DFT results

When gaseous Se(NH2)(OtBu) (name: amido(tert-butoxo)selenium) is calculated with ωB97X-D3(BJ), the Hirshfeld charge of the selenium atom is 0.17 e, the q<sub>Hirshfeld</sub>(NH2 ligand) is -0.03 e and the total Hirshfeld charge of the OC(CH₃)₃ fragment is -0.14 e.